DFT results

1. aqueous-phase [Sr(C$_6$H$_4$O$_2$)(H$_2$O)$_6$], distorted dodecahedral, singlet, ligand bound by 2 phenolic O; ligand, in any protonation state: catecholate: ωB97M-V/SMD//B3LYP-D4 with no outer waters intrinsic atomic orbital charge on Sr 1.80 e, intrinsic atomic orbital charge on the catecholate ligand -1.65 e, mean intrinsic atomic orbital charge per water ligand -0.02 e, intrinsic atomic orbital charge on the most positive H 0.427 e
2. V_O in a-In-Ga-O (In:Ga = 2:1), 180-atom supercell, sample 4: HSE06 (relaxed in HSE06) + transition-state theory with r²SCAN prefactors (remark: a learned potential made the glass; not checked against measurements) log10 of the defect's diffusivity in cm²/s (charge +2, at 100 °C) -20.7, log10 of the defect's diffusivity in cm²/s (charge +2, at 200 °C) -16.5, log10 of the defect's diffusivity in cm²/s (charge +2, at 300 °C) -13.8, log10 of the defect's diffusivity in cm²/s (charge +2, at 400 °C) -11.9
3. aqueous-phase [TiO(C$_2$F$_3$O$_2$)(OH)(H$_2$O)$_3$], distorted octahedral, singlet, ligand bound by 1 carboxyl O; ligand, in any protonation state: trifluoroacetate: ωB97M-V/SMD//B3LYP-D4 with no outer waters intrinsic atomic orbital charge on Ti 1.39 e, intrinsic atomic orbital charge on the trifluoroacetate ligand -0.68 e, mean intrinsic atomic orbital charge per water ligand 0.14 e, intrinsic atomic orbital charge on the hydroxide ligand -0.44 e, intrinsic atomic orbital charge on the oxo ligand -0.68 e, intrinsic atomic orbital charge on the most positive H 0.446 e
4. gaseous Pb(OiPr)4: PBE0-D3(BJ) dipole moment 0.02 D, HOMO energy -7.42 eV, calculated HOMO-LUMO gap 4.80 eV, zero-point energy 1025.2 kJ/mol, standard entropy at 298 K 683 J/(mol K), harmonic wavenumber of the strongest infrared band 989 cm-1
5. [NbO(H$_3$SiO$_4$)(OH)$_2$(H$_2$O)$_2$] = [NbO(H$_3$SiO$_4$)(OH)$_3$(H$_2$O)]⁻ + H⁺ in aqueous solution, ligand, in any protonation state: silicate: DLPNO-CCSD(T)/CBS//B3LYP-D4 plus ωB97M-V/SMD solvation with no outer waters and a literature proton hydration energy (remark: the same calculation in ωB97M-V/SMD missed its lab check; the method's mean absolute error on like measurements is 4.4 log units) pKa at 25 °C 7.4
6. amorphous SiO$_2$ with 4.1 OH/nm², reaction O-H* + SiMe3(NEt2) → O-SiMe3* + HNEt2 (first ligand exchange), cell cross-section 1.45 nm² parallel to the surface: r²SCAN+rVV10 (remark: not checked against measurements; one patch of a glass that a learned potential made; the reference surface relaxed to a lower form) adsorption energy before reaction (negative if bound) -1.04 eV, reaction energy (from the separated reactants to the separated products) -1.03 eV, reaction energy (from the separated reactants to the separated products, at the best site found) -1.09 eV, reaction energy (from the separated reactants to the adsorbed products, before desorption) -1.57 eV, desorption energy of the gaseous product 0.55 eV
7. Mg/Hf co-doped rocksalt AlN with 4.17% Mg and 4.17% Hf on the cation sites, zero external stress, random alloy modelled by one Al$_{44}$Mg$_2$Hf$_2$N$_{48}$ SQS: HSE06 on r²SCAN+rVV10 geometries (remark: not checked against measurements) highest filled level relative to the wurtzite phase's (aligned at the anions) 0.76 eV, lowest empty level relative to the wurtzite phase's (aligned at the anions) -0.20 eV
8. protolytic elimination of HCl from MoCl$_4$ + N$_2$H$_4$ to form Mo(NH$_2$NH)Cl$_3$ in the gas phase: ωB97X-D3(BJ) Mo-Cl distance (reacting bond in the first reactant) 2.22 Å, Mo-Cl Mayer bond order (reacting bond in the first reactant) 1.12, Hirshfeld charge on the Mo in the first reactant 0.61 e, H-N distance (reacting bond in the second reactant) 1.02 Å, H-N Mayer bond order (reacting bond in the second reactant) 0.99
9. amorphous Ga-Zn-O with Ga:Zn = 1:2, O atom (bonded to 1 Ga and 2 Zn; 3.03 Å from the defect) at interstitial H (charge -1; as H on metal; nearest metals Zn at 1.6 Å, Zn at 1.8 Å, Zn at 2.8 Å, Zn at 3.2 Å and Ga at 3.3 Å): DFT-r2SCAN (remark: such values missed their lab check; a learned potential made the glass; usually not the lowest form at this charge; includes a lasting rearrangement of the glass) quadrupole coupling C_Q of ¹⁷O 5.35 MHz, field-gradient asymmetry η 0.16
10. a 2-atom Cu cluster on bare Si(100), with buckled dimers (p(2×2)), lowest form found, unreacted with the surface: DFT-PBEsol (remark: the same calculation in r2SCAN+rVV10 missed its lab check; may include a change of the surface itself; an atom lies within the surface) binding energy per atom against isolated adatoms (positive if bound) 0.09 eV, energy to detach one atom as an isolated adatom 0.18 eV, energy per atom relative to the bulk metal 0.68 eV, binding energy per atom against free atoms (positive if bound) 3.40 eV
11. wurtzite GaN, H-Si pair (H$_\text{i}$–Si$_\text{Ga}$), charge 0, Cs symmetry, local vibrational mode: the 6th highest of 11, mostly of atoms other than the defect's H and Si: DFT-r2SCAN (remark: may lie within the host's longitudinal optical band) harmonic wavenumber 752 cm-1
12. clean (110) surface of InP, reaction Ga(CH3)3(g) → Ga(CH3)2* + CH3* (dissociative adsorption; Ga(CH3)2 goes to the P atom and CH3 to the In atom) at two bonded surface atoms (bare In and bare P), calculated in a cell of 1.47 square nanometers: RPBE//r²SCAN+rVV10 (remark: not checked against measurements) adsorption energy before reaction (negative if bound) 0.00 eV, reaction energy (from the separated reactants to the product) -0.26 eV
13. bond cleavage in isolated IrS⁻ to give Ir + S⁻: ωB97M-V//ωB97X-D3(BJ) (remark: not checked against measurements; includes a large, rough spin-orbit shift) dissociation energy at 0 K 3.82 eV
14. Ir(111) with a quarter monolayer of O adsorbed at fcc hollows in a (2×2) pattern, reacted HCHO (split into CHO (on Ir and O) and H (on Ir)), coverage = 0.98/nm2: r²SCAN on r²SCAN+rVV10 geometries (remark: other products may be lower) work function with the adsorbate 5.30 eV
15. rutile TiO2, (111) film clamped to the lattice of RuO2, space group Cm, the ideal rutile cell's axes a ≤ b: DFT-PBEsol (remark: not checked against measurements; its symmetry isn't settled) lattice constant a 4.539 Å, lattice constant b 4.539 Å, lattice constant c 2.971 Å, volume per formula unit 30.59 Å³, largest deviation of a cell angle from 90° 1.8 degrees
16. clean RuAl(110) slab, surface Ru atom (bonded to 6 Al and 4 Ru, and to O of the adsorbate; level with the adsorbate-free surface's top heavy atom) beside intact adsorbed acetic acid, coverage = 1.00/nm2: PBEsol ΔSCF on r²SCAN+rVV10 geometries (remark: its lab check passed, but had no case like this) core-level Ru 3d5/2 binding-energy shift (relative to the substrate's own line) -0.01 eV